First-principles data

Within rev-vdW-DF2, TiF3(ads) → TiF2(ads) + F(ads) on Ti5Si3(0001) with mixed Si/Ti termination (remark: the program warned about an electronic state) is found to have a stretched Ti-F bond length in the TS geometry (bond breaking) of 3.72 Å, an absolute value of the transition-state imaginary frequency, frozen slab of 83 cm-1, a net Bader charge of the adsorbate at the transition state of -0.85 e and an E_ZPE(TS) − E_ZPE(IS) of -0.01 eV.